| crystal | symmetry | system | method | remark | result |
|---|---|---|---|---|---|
| PbGe₄SiN₈ | No. 82 | - | PBEsol | doubtful | ε(0) 16 |
| Al₆Ni₄PtIr | No. 107 | - | LDA | - | density of states within about 0.4 eV of the Fermi energy 0.428 states/eV per atom |
| AlCo₄Fe₂Si | No. 129 | with the lattice vectors of Fe₂Co₄AlGa | r²SCAN | - | density of states within about 0.4 eV of the Fermi energy 0.204 states/eV per atom; spin polarization near E_F 67.03 %; max. atomic spin moment m_s 3.011 Bohr magnetons |
| zinc-blende magnesium telluride | - | under uniaxial strain of -4.5% in the [111] direction | HSE06+BSE | - | reflectance (589 nm) 21.79 %; 589 nm refractive index 2.751 |